Computed values

compound; space group; theory; ΔE_f [eV per atom]
cubic CdRh2S4; Fd-3m, #227; r2SCAN; -0.7